SiH4 adsorbed on amorphous SiO2 with 4.1 Si-CH3 per nm², coverage 0.69 per nm², intact / RPA+rSE@PBEsol//r2SCAN+rVV10 (remark: not checked against measurements; one small patch, and a learned potential made the glass) / adsorption energy (negative if bound) -0.27 eV